Ca₂Ga₂O₅ (Pbca) by HSE06 => E_form -2.48 eV per atom